DFT results

Within r²SCAN, tetragonal In3Pt12Mg (P4/mmm) (remark: metallic, and in good metals electrons carry most of the heat) is found to have a bulk modulus divided by modulus of rigidity of 3.00, a longitudinal sound velocity vL of 4.21 km/s, a vt of 2.02 km/s, a mean acoustic wave velocity of 2.27 km/s, a ΘD of 269 K and a κ_min of 0.72 W m⁻¹ K⁻¹.